{"compound": "In8Sn", "space_group": "I4/mmm", "method": "r²SCAN", "formation energy [eV per atom]": 0.02}
{"compound": "FeCoNi2", "space_group": "P-3m1", "method": "r2SCAN+rVV10", "remark": "doubtful: it includes the strain energy of another functional's geometry", "formation energy [eV per atom]": 0.00}